{"compound": "gaseous Zr(vinyl)(NMe2)3⁻", "system": "doublet, anion of: tris(dimethylamido)(vinyl)zirconium", "method": "ωB97X-D3(BJ)", "remark": "the ion is at best metastable", "largest angle subtended at Zr by two N atoms [°]": 109}